Calculated properties

We ran optB88-vdW//rev-vdW-DF2 on the H-elimination step cyclo[C(CH$_{3}$)CH$_{2}$CH$_{2}$CH$_{2}$CH$_{2}$]* → cyclo[C(CH$_{3}$)CH$_{2}$CH$_{2}$CH$_{2}$CH]* + H* on an Al$_{3}$Sc(111) slab with Al/Sc termination (remark: the same calculation in rev-vdW-DF2 missed its lab check) and found that its E$_{TS}$ − E$_{IS}$, with the adsorbed reactant as initial state is 0.54 eV. We ran optB88-vdW//rev-vdW-DF2 on the cleavage of adsorbed SiCl$_{2}$I into adsorbed SiClI and one Cl adatom on the Si-terminated (021) face of TiSi$_{2}$ in the C49 structure (lattice constants ordered a < c < b) (remark: the same calculation in rev-vdW-DF2 missed its lab check; the surface itself rearranges; a bond is so stretched that an adsorbate may be little more than its pieces; the barrier may be far too high, as the path may not begin at the reactant's lowest pose) and found that its E$_{TS}$ − E$_{IS}$, with the adsorbed reactant as initial state is 0.58 eV. We ran RPBE//rev-vdW-DF2 on CH$_{3}$C(CH$_{3}$)OH* dissociation to CH$_{3}$C(CH$_{2}$)OH* + H* at the (111) surface of nickel and found that its E$_{TS}$ − E$_{IS}$, with the adsorbed reactant as initial state is 0.73 eV. We ran optB88-vdW//rev-vdW-DF2 on splitting of chemisorbed TaI$_{4}$ into adsorbed TaI$_{3}$ and an iodine adatom on Al-terminated Al$_{3}$Ta(110) (remark: the same calculation in rev-vdW-DF2 missed its lab check) and found that its E$_{TS}$ − E$_{IS}$, with the adsorbed reactant as initial state is 0.13 eV. We ran r2SCAN+rVV10//rev-vdW-DF2 on the reaction cyclo[CH(Si)CHCHCHCH]* → (Cp)* + Si* on Si-terminated TaSi2(10-12) (remark: the same calculation in rev-vdW-DF2 missed its lab check) and found that its E$_{TS}$ − E$_{IS}$, with the adsorbed reactant as initial state is 1.15 eV. When MoBr$_{2}$_ads → MoBr_ads + Br_ads on silicon-terminated tetragonal MoSi$_{2}$(112) is calculated with rev-vdW-DF2 (remark: this method missed its lab check), the E$_{TS}$ − E$_{IS}$, with the adsorbed reactant as initial state is 0.53 eV. We ran RPBE//rev-vdW-DF2 on the reaction Ru(acac)* → Ru(CH3C(O)CC(CH3)O)* + H* on Ru/Si-terminated CsCl-type RuSi(110) (acac: acetylacetonate) (remark: the barrier may be too low, as DFT didn't follow the whole path) and found that its E$_{TS}$ − E$_{IS}$, with the adsorbed reactant as initial state is 1.64 eV. When scission of CH$_{3}$NCH$_{2}$* into CH$_{3}$NCH* and H* on the (100) face of the δ phase of Ni$_{2}$Si terminated by Ni (axes b < a < c) is calculated with r2SCAN+rVV10//rev-vdW-DF2 (remark: the same calculation in rev-vdW-DF2 missed its lab check), the E$_{TS}$ − E$_{IS}$, with the adsorbed reactant as initial state is 0.33 eV and the apparent activation energy relative to the gas-phase reactant is -1.33 eV. We ran RPBE//rev-vdW-DF2 on C$_{2}$H$_{5}$* dissociation to C$_{2}$H$_{4}$* + H* on the CoAl(110) surface exposing both Al and Co and found that its E$_{TS}$ − E$_{IS}$, with the adsorbed reactant as initial state is 0.32 eV. When the transfer of the cyclic ligand from Ru(cyclo[C(CHCH$_{3}$)CHCHCHCH])* to the Al-terminated RuAl(100) surface, leaving a bare Ru adatom is calculated with rev-vdW-DF2 (remark: this method missed its lab check; DFT didn't follow the whole path; the saddle is mainly another motion than the bond's breaking), the E$_{TS}$ − E$_{IS}$, with the adsorbed reactant as initial state is 1.15 eV. We ran rev-vdW-DF2 on the ring-opening step cyclo[C(C)CCHCHCH]* -> CCHCHCHCC* on the Ru(0001) surface (remark: this method missed its lab check) and found that its E$_{TS}$ − E$_{IS}$, with the adsorbed reactant as initial state is 0.79 eV. We ran optB88-vdW//rev-vdW-DF2 on RhH(CO)$_{2}$* dissociation to Rh(CO)$_{2}$* + H* on the RhAl(110) surface exposing both Al and Rh (remark: the same calculation in rev-vdW-DF2 missed its lab check) and found that its E$_{TS}$ − E$_{IS}$, with the adsorbed reactant as initial state is 0.19 eV. When N$_{2}$* cracking to 2 atomic N* on an IrAl(110) slab with an Al/Ir mixed termination is calculated with RPBE//rev-vdW-DF2 (remark: a much lower path may exist), the E$_{TS}$ − E$_{IS}$, with the adsorbed reactant as initial state is 3.34 eV and the apparent activation energy relative to the gas-phase reactant is 3.14 eV. We ran r2SCAN+rVV10//rev-vdW-DF2 on dissociation of adsorbed C$_{2}$H$_{4}$ into adsorbed CH$_{2}$CH and an adsorbed H atom on Si-terminated IrSi(011) (axes b < a < c) (remark: the same calculation in rev-vdW-DF2 missed its lab check) and found that its E$_{TS}$ − E$_{IS}$, with the adsorbed reactant as initial state is 0.79 eV and its apparent activation energy relative to the gas-phase reactant is -0.65 eV. We ran RPBE//rev-vdW-DF2 on the reaction Rh(C2H4)(Cp)* → Rh(Cp)* + C2H4* on Rh(111) and found that its E$_{TS}$ − E$_{IS}$, with the adsorbed reactant as initial state is 0.59 eV. We ran rev-vdW-DF2 on CH$_{3}$NCH$_{2}$CHN(CH$_{2}$)CH$_{3}$(a) → CH$_{3}$NCH$_{2}$CH(a) + CH$_{3}$NCH$_{2}$(a), NiSi(111), Ni/Si termination (remark: this method missed its lab check) and found that its E$_{TS}$ − E$_{IS}$, with the adsorbed reactant as initial state is 0.95 eV. We ran rev-vdW-DF2 on CoH(PF$_{3}$)$_{2}$(a) → CoH(PF$_{3}$)(a) + PF$_{3}$(a), CoSi(100), Co/Si termination (remark: this method missed its lab check) and found that its E$_{TS}$ − E$_{IS}$, with the adsorbed reactant as initial state is 0.81 eV. When HCOOH* dissociation to HCOO* + H* at the (0001) surface of cobalt is calculated with optB88-vdW//rev-vdW-DF2 (remark: the same calculation in rev-vdW-DF2 missed its lab check), the E$_{TS}$ − E$_{IS}$, with the adsorbed reactant as initial state is 0.37 eV and the apparent activation energy relative to the gas-phase reactant is -0.32 eV. When CH$_{3}$CH(CH$_{3}$)OH* dissociation to CH$_{3}$C(CH$_{3}$)OH* + H* at the (111) surface of iridium is calculated with RPBE//rev-vdW-DF2, the E$_{TS}$ − E$_{IS}$, with the adsorbed reactant as initial state is 0.94 eV and the apparent activation energy relative to the gas-phase reactant is 0.97 eV. When the reaction Al(N(CH3)2)Cl2* → Al(N(CH3)2)Cl* + Cl* on Al-terminated Al3Ti(110) is calculated with RPBE//rev-vdW-DF2, the E$_{TS}$ − E$_{IS}$, with the adsorbed reactant as initial state is 0.22 eV and the apparent activation energy relative to the gas-phase reactant is -1.07 eV. When the formation of CN* and adsorbed atomic carbon from CCN* on silicon-terminated PtSi(011) in the b < a < c cell setting is calculated with r2SCAN+rVV10//rev-vdW-DF2 (remark: the same calculation in rev-vdW-DF2 missed its lab check; the surface itself rearranges), the E$_{TS}$ − E$_{IS}$, with the adsorbed reactant as initial state is 2.34 eV. When the reaction Mo(CH2CHCH2)Cp(CO)* → Mo(CH2CHCH2)(CO)* + (Cp)* on Mo(321) is calculated with r2SCAN+rVV10//rev-vdW-DF2 (remark: the same calculation in rev-vdW-DF2 missed its lab check; the saddle is mainly another motion than the bond's breaking), the E$_{TS}$ − E$_{IS}$, with the adsorbed reactant as initial state is 0.20 eV. We ran RPBE//rev-vdW-DF2 on AlH(CH$_{3}$)F(ads) → AlH(CH$_{3}$)(ads) + F(ads) on Al-terminated γ-TiAl(110) and found that its E$_{TS}$ − E$_{IS}$, with the adsorbed reactant as initial state is 0.38 eV and its apparent activation energy relative to the gas-phase reactant is -0.87 eV. We ran RPBE//rev-vdW-DF2 on splitting of chemisorbed MoF$_{3}$ into adsorbed MoF$_{2}$ and a fluorine adatom on Si-terminated Mo$_{3}$Si(110) (remark: further bonds break past the saddle) and found that its E$_{TS}$ − E$_{IS}$, with the adsorbed reactant as initial state is 0.00 eV.